Computed values

With HSE06 on r2SCAN geometries, we obtain for an O atom (bonded to 2 In and 1 Zn; to 3 In and 1 Zn without the defect; 2.74 Å from the defect) at an O vacancy (charge 0; the missing O was bonded to 2 In, 1 Ga and 1 Zn; nearest metals Ga at 1.5 Å, Zn at 2.2 Å, In at 2.3 Å, In at 2.8 Å and Ga at 3.3 Å) in amorphous InGaZnO4 (cooled at 270 K/ps) (remark: such values missed their lab check; a learned potential made the glass) a C_Q (e²qQ/h) of ¹⁷O of -3.23 MHz.